Simulation summary

amorphous Al2O3 with 7.2 F per nm², surface Al atom (bonded to 3 O and F, and to F of the adsorbate; 3.2 Å below the adsorbate-free surface's top heavy atom) beside reacted F2 (split into 2 × F (on Al)), coverage 0.90 per nm² | r2SCAN ΔSCF on r2SCAN+rVV10 geometries (remark: its lab check passed, but had no case like this; one small patch, and a learned potential made the glass; the surface is metastable, as it has a lower form; its calibration, in a metal, may not carry over; other products may be lower) | core-level Al 2p3/2 binding energy (from the vacuum level of the adsorbate-free surface, calibrated to one measured line): 82.07 eV
AlN(0001) with 75% F coverage relative to the top-layer Al sites, surface Al atom (bonded to F and 3 N; 1.7 Å below the adsorbate-free surface's top heavy atom) beside reacted SiMe3Cl (split into C3H9Si (on F) and Cl (on Al)), coverage 1.00 × 10¹⁴ cm⁻² | HSE06 ΔSCF on r2SCAN+rVV10 geometries (remark: its lab check passed, but had no case like this; the slab has an unscreened polarization field; the slab's own field lowers the top's lines by roughly 0.55 eV against the substrate's; its calibration, in a metal, may not carry over; other products may be lower) | core-level Al 2p3/2 binding energy (from the vacuum level of the adsorbate-free surface, calibrated to one measured line): 79.67 eV
clean Al(111), surface Al atom (bonded to 8 Al, and to Co of the adsorbate; 0.2 Å above the adsorbate-free surface's top heavy atom; one of 2 alike) beside the adsorbed product of the step CCTBA → CO* + C11H10Co2O5* (CCTBA dissociates at its Co-C bond), coverage 0.91 × 10¹⁴ cm⁻² | r2SCAN ΔSCF on r2SCAN+rVV10 geometries (remark: its lab check passed, but had no case like this; the product may have lower forms) | core-level Al 2p3/2 binding energy (from the Fermi level, calibrated to one measured line): 72.83 eV | core-level Al 2p3/2 binding-energy shift (relative to the substrate's own line): 0.18 eV | initial-state part of the Al 2p3/2 shift (relative to the substrate's own line): 0.21 eV | final-state (screening) part of the Al 2p3/2 shift (relative to the substrate's own line): -0.03 eV
fluorinated (-111) facet of m-HfO2 (θ_F = 18.3 nm⁻²), Al atom (bonded to 2 C and Cl, and to F of the surface) of intact adsorbed AlMe2Cl, coverage 0.76 × 10¹⁴ cm⁻² | HSE06 ΔSCF on r2SCAN+rVV10 geometries (remark: its lab check passed, but had no case like this; the surface is metastable, as it has a lower form; its calibration, in a metal, may not carry over; a bond of the surface opens) | core-level Al 2p3/2 binding energy (from the vacuum level of the adsorbate-free surface, calibrated to one measured line): 79.71 eV